Simulation summary

Compound & Symmetry & System & Theory & Remark & Result \\
\hline
ZrAl & Cmcm & Zr vacancy & r2SCAN & not checked against measurements; its lowest form is Al vacancy plus Al on Zr's site; uses lower magnetic states in which it wasn't relaxed & saddle-point volume minus initial-state volume for a jump along b -0.6 Å^3; effective attempt frequency ν* from the Vineyard formula, b direction 21 THz; magnitude of the imaginary frequency at the saddle point along b 2.7 THz \\
TaNCl adsorbed on N-terminated ε-TaN(10-11) & - & - & rev-vdW-DF2 & - & net Bader charge of the adsorbate 0.04 e; ΔWF on adsorption, 1.12 nm² per adsorbate 0.36 eV; ω$_{max}$ of the adsorbate (harmonic) 682 cm-1 \\
wurtzite AlN with Ca on 8.33% of the cation sites and Hf on 8.33% of the cation sites & - & (0001) film at +1% biaxial strain, one quasi-random Al40Ca4Hf4N48 cell & r²SCAN+rVV10 & this method missed its lab check & thickness coupling coefficient kt² 12.8 % \\
bare W(110) & - & ordered monolayer of the phosphonic acid C12H27O3P (R-PO(OH)2 → RPO3H* + ½ H2, R = dodecyl), 3.54 molecules per nm², 1 per cell & rev-vdW-DF2 & not checked against measurements & per-molecule reaction energy ΔE$_{r}$ (from the uncoated surface and gaseous reactant, ΔE$_{r}$ < 0 favorable) -3.59 eV; area-normalized reaction energy with respect to the uncoated substrate and the vapor (negative values favorable) -12.7 eV/nm²; substrate work function before coating 5.06 eV \\
hydroxylated α-cristobalite SiO$_{2}$(101) (4.9 single silanols/nm²) & - & butanethiol adsorbed, in-plane cell area 1.63 nm² & HSE06-D3(BJ)//r²SCAN+rVV10 & not checked against measurements & molecular adsorption energy (negative if bound) -0.77 eV \\
Al,Ga-codoped polar orthorhombic (Pca2_1) Hf$_{0.5}$Zr$_{0.5}$O$_{2}$ with Al on 3.12% and Ga on 3.12% of the cation sites and compensating vacancies on 1.56% of the O sites & - & zero stress, single Hf$_{15}$Zr$_{15}$AlGaO$_{63}$ SQS cell, homogeneous polarization switching with polar and spacer layers interchanged & LDA & the same calculation in r2SCAN+rVV10 missed its lab check; real films switch at far lower fields & forward intrinsic coercive field (maximum-slope estimate from the switching path) 7.7 MV/cm; theoretical intrinsic coercivity from the steepest slope of the polarization-reversal path, backward 6.7 MV/cm \\
gas-phase ion-pair formation e⁻ + SbCl2(OMe) → SbCl2⁻ + OCH3⁺ (rearranged) + e⁻ & - & - & ωB97M-V//ωB97X-D3(BJ) & not checked against measurements; a ground state's spin is unsure & thermodynamic threshold energy at 0 K 8.34 eV \\
Si(111) with one Br on each top Si atom & - & etch step (*Si)3SiBr + HBr(g) → (*Si)2SiBr2 + *SiH (HBr breaking the Si-Si back bond), 1.15 nm² slab cell & RPBE//r²SCAN+rVV10 & r2SCAN+rVV10 missed its lab check on barriers; a lower path may exist & activation energy E$_{a}$, referenced to the adsorbed state 4.60 eV; transition-state energy relative to the separated reactants 4.66 eV; reverse activation energy 1.33 eV; overall energy barrier (largest energy rise from any state to any later state) 4.66 eV \\
gaseous BMe(NMe2)⁺ & - & singlet, cation of: (dimethylamido)(methyl)boron & ωB97X-D3(BJ) & - & Hirshfeld charge on B 0.44 e; methyl ligand charge (Hirshfeld) 0.18 e; net charge on the dimethylamino ligand from Hirshfeld population analysis 0.37 e \\
MgO & Fm-3m & Ca on Mg's site & DD-RSH-CAM & this charge state isn't settled & r$_{min}$(Ca–O), charge state q = +1 2.21 angstrom; Ca displacement from the ideal lattice site, charge state +1 0.02 angstrom; r$_{min}$(Ca–O), charge state q = 0 2.21 angstrom; Ca displacement from the ideal lattice site, charge state 0 0.00 angstrom \\
breaking of the Si-N bond by OH⁻(aq) in SiN_x modeled as the cluster Si(NH$_{2}$)(OH)$_{2}$-NH$_{2}$ & - & with 3 extra explicit water molecules and 1 M etchant, via an associative route & DLPNO-CCSD(T)/CBS//B3LYP-D4 plus ωB97M-V/SMD solvation & this method missed its lab check; in ωB97M-V/SMD it lies below a neighboring minimum, so is no barrier from that side & ΔG(TS5) vs. separated reactants (H transfer, 25 °C) 14.6 kJ mol⁻¹; free energy of the sixth transition state (Si-N bond breaking) relative to the isolated reactants at 25 °C 10.8 kJ mol⁻¹ \\
molybdenum & Im$\bar{3}$m & free-standing (111) slab, 0.46 nm thick,, 5-monolayer film, J ∥ [10$\bar{1}$], 300 K & r2SCAN & not checked against measurements; very sensitive to the Fermi level & width-normalized ballistic conductance 1.54 G₀/nm; ballistic conductance per unit area 0.263 ×10¹⁵ S/m²; ballistic conductance per unit area normalised by its bulk value 0.228; relative conductivity σ/σ$_{bulk}$ (constant-τ approximation, same τ for both) 0.0654 \\
aqueous equilibrium [MoO4]²⁻ + HF + H2O ⇌ [MoO3F(OH)(H2O)]²⁻ & - & - & PBE0-D3(BJ)/SMD//B3LYP-D4 with 12 explicit outer waters & not checked against measurements, and ωB97M-V/SMD's mean absolute error on binding constants is 1.8 log units & log10(K$_{eq}$) at T = 25 °C -6.8 \\
H atom transfer from adsorbed CH$_{3}$ to the Al-terminated θ-CuAl$_{2}$(001) surface, leaving CH$_{2}$* & - & - & harmonic transition-state theory on RPBE//rev-vdW-DF2 & - & log10 of the forward rate constant in s⁻¹ at 200 °C -4.0; log10 of the forward rate constant in s⁻¹ at 300 °C -1.2; log10 of the forward rate constant in s⁻¹ at 400 °C 0.8; log10 of the backward rate constant in site⁻¹ s⁻¹ at 300 °C and unit coverages -0.1 \\
a-InGaZnO$_{4}$ at a low density of 5.24 g/cm³ & - & O atom (bonded to 2 In and 1 Zn; 3.96 Å from the defect) at an O vacancy (charge 0; the missing O was bonded to 3 In and 1 Zn; nearest metals In at 1.5 Å, In at 2.0 Å, Zn at 2.8 Å, In at 2.8 Å and In at 3.3 Å) & r2SCAN & such values missed their lab check; a learned potential made the glass & ¹⁷O quadrupole coupling constant (C_Q) -4.04 MHz; EFG asymmetry parameter η 0.88 \\
gallium nitride & P6$_{3}$mc & Bi substituting for N at an IDB*-type inversion domain boundary on (10$\bar{1}$0), in the q = 0 charge state & HSE06 on r²SCAN geometries & not checked against measurements & segregation energy at the site closest to the fault plane (negative = bound) 0.187 eV; segregation energy at the lowest-energy site near the fault (negative = bound) -0.051 eV \\
the gas-phase dissociation AlClBr2⁻ → AlClBr + Br⁻ & - & - & ωB97M-V//ωB97X-D3(BJ) & not checked against measurements & energy of dissociation at 0 K 2.35 eV \\
4H-silicon carbide & P6$_{3}$mc & Sn diffusing interstitially, path: the lowest for long-range travel within one plane, charge 0 & PBEsol & depends on the cell's size; not checked against measurements & diffusion energy barrier 2.44 eV; migration volume ΔV$_{m}$ = ∂E$_{m}$/∂P 0.3 Å^3; dE_m/dε for in-plane biaxial strain, (001) plane (ε > 0 in tension) 359 meV/%; smallest signed change in migration barrier per unit tensile strain over all orientations, uniaxial stress along [100] 92 meV/%; (∂E$_{m}$/∂ε)_max over orientations, uniaxial stress along [100], tension positive 179 meV/% \\
clean Ru(0001) & - & reaction HfCp(NMe2)3 → Hf(C5H5)(NMe2)2* + NMe2* (HfCp(NMe2)3 = (cyclopentadienyl)tris(dimethylamido)hafnium) at a full inhibitor layer of (dimethylamino)trimethylsilane (bound by SiMe3(NMe2) → SiC5H14N* + ½ H2; 1.9 per nm²), 1.57 nm² supercell, gas pressure 10 Pa & transition-state theory on rev-vdW-DF2//r²SCAN+rVV10 & not checked against measurements; from a constrained structure, not a true saddle; the inhibitors move aside, over an unknown barrier; the product can fall back, so it assumes a further step that takes 1 s; with estimated vibrations & lg(r$_{net}$ / s⁻¹) per site, competing pathways excluded, T = 150 °C -31.1; lg(r$_{net}$ / s⁻¹) per site, competing pathways excluded, T = 250 °C -29.1; lg(r$_{net}$ / s⁻¹) per site, competing pathways excluded, T = 350 °C -27.7 \\
monoclinic zirconium dioxide & - & Re substituting for Zr, net magnetization 3 μB (q = 0), 2 μB (q = -1) & r²SCAN + one-dimensional multiphonon theory with HSE06 coupling & from an extrapolated curve; near or past the s-wave limit, so it only shows fast capture; such values missed their lab check badly, and real capture can be far faster & direct multiphonon electron capture cross-section at 300 K, charge state 0 6.2e-15 cm² \\
gaseous silicon tetraiodide (SiI4) & - & Si atom (bonded to 4 I), single molecule in vacuum & RPBE ΔSCF on r²SCAN+rVV10 geometries & - & Si 2p3/2 binding energy (referenced to the vacuum level, calibrated to one measured line) 108.51 eV; Si 2p3/2 binding energy shift relative to Si bonded to 4 H in gas-phase SiH$_{4}$ 1.41 eV \\
~10 Å melt-quenched TiN barrier between hcp Ru(0001) contacts & - & best of 3 small samples by total energy, bottom/middle/top order, close-packed rows ∥ close-packed rows & RPBE & the same calculation in r2SCAN missed its lab check; a learned potential made the glass & lowest unrelaxed work of separation among the cuts 3.40 J/m^2; relaxed work of separation at the weakest unrelaxed cut 1.24 J/m^2; rigid work of adhesion of the bottom Ru/TiN interface 3.92 J/m^2; rigid W$_{sep}$ of the interface between TiN and upper Ru 3.40 J/m^2 \\
cuprite (copper(I) oxide) & - & Si substituting for O, using elemental reference phases for the atomic chemical potentials & HSE06 & not checked against measurements & formation energy (E$_{F}$ = E$_{g}$/2) 4.56 eV; ground-state defect charge for E$_{F}$ − E$_{V}$ = E$_{g}$/2 -1 e; defect formation energy of the +1 charge state for E$_{F}$ at the valence band edge 4.04 eV; defect formation energy of the 0 charge state for E$_{F}$ at the valence band edge 4.65 eV; defect formation energy of the -1 charge state for E$_{F}$ at the valence band edge 5.58 eV; defect formation energy of the -2 charge state for E$_{F}$ at the valence band edge 7.14 eV \\
V_O near the Al$_{2}$O$_{3}$/InP(001) interface (In-terminated InP) & - & 0.1 Å into the amorphous Al2O3 from interface 1, the upper cation-terminated (001) face of InP against Al2O3, total charge +1, reaction: H in the O vacancy → the vacancy + H on a nearby anion & HISS + transition-state theory with a kT/h prefactor & one path at one site in one model; not checked against measurements & order of magnitude, log10(k/s⁻¹), of the forward rate with zero-point vibrational energy correction at 125 °C -5.0; order of magnitude, log10(k/s⁻¹), of the forward rate with zero-point vibrational energy correction at 400 °C 2.5 \\